* Ga2Ni2Pd in P4/mbm: r²SCAN Ni–Ga nearest-neighbor distance 2.41 angstrom, Pd–Ga nearest-neighbor distance 2.59 angstrom
* Ti2MoZn in P4/mmm: r²SCAN Ti–Mo nearest-neighbor distance 2.72 angstrom, Ti–Zn nearest-neighbor distance 2.72 angstrom
* CaGa4 in I4/mmm: r²SCAN shortest Ga–Ga distance 2.44 angstrom, Ca–Ga nearest-neighbor distance 3.29 angstrom
* C3H3CuN2 in P21/c: r²SCAN+rVV10 C–H nearest-neighbor distance 1.09 angstrom, C–N nearest-neighbor distance 1.15 angstrom, Cu–N nearest-neighbor distance 1.91 angstrom
* AlPd8Sb2 in C2/m: r²SCAN Pd–Al nearest-neighbor distance 2.56 angstrom, Pd–Sb nearest-neighbor distance 2.62 angstrom
* AuBa2P3 in P21/c: r²SCAN+rVV10 shortest P–P distance 2.21 angstrom, Au–P nearest-neighbor distance 2.43 angstrom, Ba–P nearest-neighbor distance 3.20 angstrom
* CsMoO(P2O7) in P21/c: r²SCAN+U P–O nearest-neighbor distance 1.48 angstrom, Mo–O nearest-neighbor distance 1.67 angstrom, Cs–O nearest-neighbor distance 3.13 angstrom
* CrV2Te4 in Cm: r²SCAN Cr–Te nearest-neighbor distance 2.72 angstrom, V–Te nearest-neighbor distance 2.74 angstrom
* BaF5Fe in C2/c: r²SCAN+U Fe–F nearest-neighbor distance 1.91 angstrom, Ba–F nearest-neighbor distance 2.69 angstrom
* PdHfSe2 in P21/c: r²SCAN+rVV10 Pd–Se nearest-neighbor distance 2.52 angstrom, Hf–Se nearest-neighbor distance 2.63 angstrom
* KMnOsO6 in P312: r²SCAN Mn–O nearest-neighbor distance 1.88 angstrom, Os–O nearest-neighbor distance 1.88 angstrom, K–O nearest-neighbor distance 2.75 angstrom
* F9Hg2PbRb3 in P-3m1: r²SCAN Hg–F nearest-neighbor distance 2.26 angstrom, Pb–F nearest-neighbor distance 2.38 angstrom, Rb–F nearest-neighbor distance 2.99 angstrom
* Y2Zn4Ga3Al in P-4m2: r²SCAN Zn–Ga nearest-neighbor distance 2.39 angstrom, Zn–Al nearest-neighbor distance 2.55 angstrom, Y–Ga nearest-neighbor distance 3.11 angstrom
* GeS3Te4Y8 in R-3m: r²SCAN+rVV10 Y–S nearest-neighbor distance 2.77 angstrom, Y–Ge nearest-neighbor distance 2.80 angstrom, Y–Te nearest-neighbor distance 3.10 angstrom
* Pd6Ti5Zn in Immm: r²SCAN Pd–Zn nearest-neighbor distance 2.67 angstrom, Ti–Pd nearest-neighbor distance 2.71 angstrom, shortest Ti–Ti distance 2.78 angstrom
* P2Sc5 in P-1: r²SCAN Sc–P nearest-neighbor distance 2.63 angstrom